According to MACE-MPA-0 (machine-learned potential), Ti2VMo2 [R-3m] (remark: without LO-TO splitting) has a highest zone-center phonon frequency of 247 cm-1.

According to optPBE-vdW, CoMg [Pm-3m] (remark: without LO-TO splitting) has a highest zone-center phonon frequency of 290 cm-1.

According to DFT (r2SCAN), VMnAl2 [F-43m] (-3% uniaxial strain parallel to [110]) (remark: without LO-TO splitting) has a highest zone-center phonon frequency of 440 cm-1.

At the DFT (PBEsol) level, HfTaNb4N6 [P-6m2] (remark: without LO-TO splitting) shows a highest zone-center phonon frequency of 658 cm-1.

At the DFT (r2SCAN) level, FrRb2I2Br [Cm] (remark: without LO-TO splitting) shows a highest zone-center phonon frequency of 95 cm-1.

At the DFT (PBEsol) level, RbK2ReO4 [I-4] (at 10 GPa) (remark: without LO-TO splitting) shows a highest zone-center phonon frequency of 895 cm-1.

According to DFT (PBEsol), Ti6O [P-31m] (+1% (11-20) biaxial strain) (remark: without LO-TO splitting) has a highest zone-center phonon frequency of 514 cm-1.

According to MACE-MPA-0+D3(BJ) (machine-learned potential), YHOSe [P2_1/m] (remark: without LO-TO splitting) has a highest zone-center phonon frequency of 3351 cm-1.

At the PET-MAD-S 1.6 (machine-learned potential) level, MgHg5Se4Te2 [P3m1] (+2% biaxial (0001) strain at constant perpendicular cell length) (remark: without LO-TO splitting) shows a highest zone-center phonon frequency of 245 cm-1.

At the GFN1-xTB (tight binding) level, ordered Sn0.25Ge0.625Si0.125 [P3m1] (-3% uniaxial strain parallel to [0001]) (remark: without LO-TO splitting) shows a highest zone-center phonon frequency of 392 cm-1.

According to r2SCAN+D3(BJ)-ATM, K2YO6Cl [Fm-3m] (remark: without LO-TO splitting) has a highest zone-center phonon frequency of 735 cm-1.

At the DFT (PBEsol) level, L10 VIr [P4/mmm] (applied [110]–[001] shear of +3.6%) (remark: without LO-TO splitting) shows a highest zone-center phonon frequency of 255 cm-1.